Simulation summary

- rocksalt PbSe [Fm3̄m]: GW (G₀W₀@LDA) theoretical band gap 0.6 eV; vs measured: band gap = 0.26 eV (rocksalt, direct)